DFT results

| formula | symmetry | system | theory | strong-absorption onset (α = 10 μm⁻¹) [eV] | reflectance R at λ = 589 nm [%] | refractive index n (λ = 589 nm) | extinction coefficient k at 589 nm | refractive index n (λ = 193 nm) | extinction coefficient k at 193 nm | lab value |
|---|---|---|---|---|---|---|---|---|---|---|
| ZrHf$_2$S$_5$Se | P3m1 | - | HSE06+D3(BJ) | 2.527 | 29.14 | 3.346 | 0.007 | 2.599 | 1.729 | - |
| SrTa2O6 | P4/mmm | +2% biaxial strain in the (001) plane | MN12-L | 4.068 | 14.07 | 2.201 | 0.000 | 2.251 | 1.484 | - |
| Ag3PO4 | P-43n | +1.5% biaxial strain in the (001) plane | r2SCAN | 4.043 | 12.61 | 2.099 | 0.063 | 2.021 | 0.977 | unstrained Ag3PO4 (cubic H2_1, P-43n): refractive index 1.975 (at 589 nm) |
| ZnSiP$_2$ (zinc silicon phosphide) | Pna2$_1$ | +0.75% uniaxial strain along [100] | r2SCAN | 2.947 | 30.81 | 3.495 | 0.001 | 1.729 | 2.740 | unstrained ZnSiP2 (I-42d): refractive index 3.06 (at 900 nm, in the basal plane, 300 K) |
| KAlSiO4 | I-4 | - | HSE06 | 8.437 | 3.648 | 1.472 | 0.000 | 1.580 | 0.000 | KAlSiO4 (kaliophilite): refractive index 1.532 (at 589 nm, single tabulated index) |
| MgLa2HfO6 | R3 | on the lattice of MgY2HfO6 | PBEsol | 4.942 | 15.29 | 2.284 | 0.000 | 2.440 | 1.022 | - |
| InAl3As3P | Amm2 | - | mTASK | 3.653 | 21.88 | 2.758 | 0.000 | 2.333 | 2.695 | - |
| TiPb$_4$Ba$_2$O$_8$ | I4/mmm | - | LAK | 2.570 | 24.04 | 2.895 | 0.273 | 1.729 | 1.495 | - |